{"compound": "one hydrogen atom at an oxygen vacancy site in amorphous InGaZnO₄ with a low density of 5.24 g/cm³", "system": "mean over sites", "method": "DD-PBE0", "remark": "a learned potential made the glass; not checked against measurements", "energy of reaction per H for incorporation of H from H₂ gas into the vacancy, q = 0 before and +1 after filling, E_F at CBM (negative = exothermic) [eV]": 0.29, "energy of reaction per H for incorporation of H from H₂ gas into the vacancy, q = +2 before and +1 after filling, E_F at CBM (negative = exothermic) [eV]": -1.29}
{"compound": "the reaction WOCl4(g) + 4 SiH3N(CH3)2(g) → WSi2(s) + 3 CH3NCH2(g) + 2 SiCl2(g) + HCN(g) + CO(g) + 10 H2(g)", "method": "r2SCAN+rVV10//rev-vdW-DF2", "remark": "this method missed its lab check, putting depositions too far uphill", "ΔE_elec of reaction [eV]": 9.74, "Gibbs free energy change at 200 °C for gaseous reactants and products each at 1 bar [eV]": 0.88, "Gibbs free energy change at 300 °C for gaseous reactants and products each at 1 bar [eV]": -0.65, "Gibbs free energy change at 400 °C for gaseous reactants and products each at 1 bar [eV]": -2.20}
{"compound": "YNi₃Ga₂", "space_group": "P6/mmm, No. 191", "system": "r2SCAN structure", "method": "r2SCAN + Boltzmann transport with a constant relaxation time", "remark": "this method missed its lab check on Hall coefficients for a constant mean free path; the mean Hall coefficient's sign depends on the scattering that is assumed; so anisotropic that a polycrystal's value can lie far from the mean", "weak-field ordinary Hall coefficient at 295 K with the magnetic field along the a axis [×10⁻¹⁰ m³/C]": -0.072, "ordinary part of the weak-field Hall coefficient at 295 K for H//c (R_H < 0 if electron-like) [×10⁻¹⁰ m³/C]": 0.453, "low-field ordinary Hall constant at 295 K, averaged over field directions (positive if hole-like) [×10⁻¹⁰ m³/C]": 0.103}
{"compound": "pair of neutral Nb and In atoms in vacuum", "system": "lowest electronic state found, positive if the In end is positive", "method": "scalar-relativistic r2SCAN", "electric dipole moment μ(r = 1.4 Å) [D]": -5.47, "electric dipole moment μ(r = 1.5 Å) [D]": -4.94, "electric dipole moment μ(r = 1.6 Å) [D]": -2.30, "electric dipole moment μ(r = 1.8 Å) [D]": -2.37, "electric dipole moment μ(r = 2 Å) [D]": -0.77, "electric dipole moment μ(r = 2.2 Å) [D]": -1.04}
{"compound": "AuAl₂", "space_group": "Fm-3m, No. 225", "system": "fluorite-type structure, in tension along [100], other stresses relaxed", "method": "r2SCAN meta-GGA", "remark": "past the first instability in r2SCAN", "transverse strain perpendicular to the loading direction and to [010] at 32.5% tensile strain [%]": -8.7, "transverse strain perpendicular to the loading direction and to [010] at 35% tensile strain [%]": -9.1, "transverse strain perpendicular to the loading direction and to [010] at 37.5% tensile strain [%]": -9.5, "transverse strain perpendicular to the loading direction and to [010] at 40% tensile strain [%]": -10.0}
{"compound": "OH⁻-induced Si–Si cleavage of SiH(SiH₃)F-SiH₃ in water (cluster model for Si)", "system": "3 further explicit waters, etchant at 1 mol/L, associative path", "method": "DLPNO-CCSD(T)/CBS//B3LYP-D4 plus ωB97M-V/SMD solvation", "remark": "this method missed its lab check; in ωB97M-V/SMD it lies below a neighboring minimum, so is no barrier from that side", "free energy of TS1 with respect to the isolated reactants at 25 °C (Si–O formation with 2 H transfers) [kJ mol⁻¹]": 39.2, "TS3 free energy referenced to the free reactants (H transfer, 25 °C) [kJ mol⁻¹]": -2.0}
{"compound": "clean CoSi₂(111) surface with Si–Co–Si trilayer termination", "system": "C atom (bonded to 2 H, N and C; one of 4 alike) of intact adsorbed SiH2(NEt2)2, coverage 0.91 per nm²", "method": "RPBE ΔSCF on r2SCAN+rVV10 geometries", "remark": "its lab check passed, but had no case like this; partly dissociated, with a bond stretched by over 18%; at best metastable, as a reacted form is lower", "C 1s XPS peak position on a Fermi-referenced binding-energy scale calibrated with one measured line [eV]": 285.37}
{"compound": "aqueous [Au(NH3)(OH)]", "system": "linear, singlet", "method": "ωB97M-V/SMD//B3LYP-D4 with no outer waters", "Au–NH3 Wiberg bond index": 0.39, "WBI of the Au–O(hydroxide) bond": 0.43}
{"compound": "amorphous Ga-Zn oxide (Ga:Zn = 5:1)", "system": "O atom (neighbours Ga at 1.86 Å (which has 4 O), Ga at 1.98 Å (5 O), Ga at 2.04 Å (5 O), Ga at 2.28 Å (4 O); 4.73 Å from the defect) at an O vacancy (charge +1; the missing O was bonded to 2 Ga and 1 Zn; nearest metals Ga at 1.7 Å, Ga at 2.5 Å, Zn at 2.8 Å, Ga at 3.4 Å and Ga at 3.6 Å)", "method": "LAK on r2SCAN geometries", "remark": "a learned potential made the glass; it may ionize in a larger cell; this form is never the stable one in HSE06", "s-orbital spin population in the atom's PAW sphere [electrons]": 0.009, "p-electron spin moment of the atom within its PAW sphere [electrons]": 0.045}
{"compound": "reaction Al(C2H5)* → Al* + C2H5* on Al/Sc-terminated Al3Sc(111) precovered with 13.8 Al per nm²", "system": "1.16 nm² cell", "method": "rev-vdW-DF2", "remark": "the saddle has no imaginary mode on a rigid slab", "Al-C bond length in the transition state (breaking bond) [Å]": 2.25, "q_Bader(ads) at the TS [e]": -0.39, "ΔZPE‡ (forward) [eV]": -0.05}
{"compound": "clean W(110)", "system": "Si atom (in C6H15NSi; bonded to 2 H and N, and to 3 W of the surface) of reacted SiH3(NiPr2) (split into C6H16NSi (on W) and H (on W)), coverage 0.88 per nm²", "method": "RPBE ΔSCF on r2SCAN+rVV10 geometries", "remark": "its lab check passed, but had no case like this; other products may be lower", "Si 2p3/2 XPS peak position on a Fermi-referenced binding-energy scale calibrated with one measured line [eV]": 100.41}
{"compound": "Ta(CH3NCH2)(N(CH3)2) adsorbed on N-terminated ε-TaN(10-11)", "method": "rev-vdW-DF2", "maximum C–N bond distance in the adsorbate [Å]": 1.48}
{"compound": "Ca-substituted polar orthorhombic HfO₂ with Ca on 3.12% of cation sites and 1.56% of the O sites vacant to compensate it", "system": "(111) film at +1% biaxial strain, one quasi-random Hf31CaO63 cell", "method": "DFT (PBEsol)", "remark": "not checked against measurements", "cell length a [Å]": 5.255, "b-axis lattice constant [Å]": 5.044, "unit-cell edge c [Å]": 5.076}
{"compound": "gaseous Zr(OEt)4", "method": "PBE0-D3(BJ)", "coordination bond length Zr-O, central atom to ligand [Å]": 1.926, "partial charge on the central Zr from IAO population analysis [e]": 1.60, "Q_Bader of the central Zr [e]": 2.65}
{"compound": "CoSi", "space_group": "P2₁3, No. 198", "system": "phosphorus atom occupying a silicon lattice site (P_Si)", "method": "RPBE + defect scattering theory", "remark": "not checked against measurements; only the initial slope, as a whole at.% may add far less; may not be converged with the cell's size", "dρ_0/dc (c → 0) [μΩ cm per at.%]": 43.1}
{"compound": "Si(110) with one H on every top Si atom after H→Br exchange of 7.2 per nm²", "system": "removal of one surface atom as SiBr4(g), 1.25 nm² cell", "method": "RPBE//r2SCAN+rVV10", "remark": "not checked against measurements; a rebuilt layer, which a real surface needn't reach; an upper bound", "minimum removal energy over the sites sampled, any ligands coming from the surface [eV]": 3.07}